crystal & symmetry & case & theory & result \\
\hline
Mg2ZrTaN4 & Imma & Imma order with 46% unlike pairs & PET-OMat-S (machine-learned potential) & energy relative to the P2/m ordering -2.359 meV atom⁻¹ \\
Ag₄Ge₂S₄TeSe & Cm & +1% biaxial strain parallel to (001) & DFT-PBEsol & V/N 23.8 Å³/atom \\
Mo₃Ru₂Ni & P6̄m2 & - & DFT-HSE06 & calculated bandgap energy 0.00 eV \\
carbon diselenide (CSe₂) & P4₂/mnm & - & optB88-vdW & softest optical mode frequency at q = 0 (negative if unstable) 31.45 cm⁻¹ \\
Sr₄ZnCdSi₄O₂S₁₂ & P4̄ & - & r2SCAN+rVV10 & V/N 22.6 Å³/atom \\
NiPtCuAl₃ & Pmm2 & 2.5 GPa & AM05 & V/N 15.6 Å³/atom \\
Ba₂SrAl₂SnS₉ & P3̄m1 & - & DFT-r2SCAN & E_form -1.30 eV per atom \\
CrAg₅ & C2/m & - & optB88-vdW & net magnetic moment μ 0.00 μB per atom \\
PbHfS3 & Pnma & - & DFT-HSE06 & calculated bandgap energy 1.66 eV \\
Hf2Nb2Ge3 & C2/m & - & DFT-PBEsol & V/N 17.8 Å³/atom \\
Cd₄Te₃Se & P4̄3m & -0.8% biaxial strain parallel to (001) & DFT-r2SCAN & volumetric mass density 5.661 g/cm³; average distance from each atom to its closest neighbor 2.741 Å; shortest center-to-vertex distance in the Se coordination polyhedron 2.691 Å; d_max from Se to its first coordination shell 2.691 Å; relative change in the (001) interplanar spacing 1.091 % \\
IrCo5Al2 & Amm2 & - & DFT-r2SCAN & E_form -0.21 eV per atom \\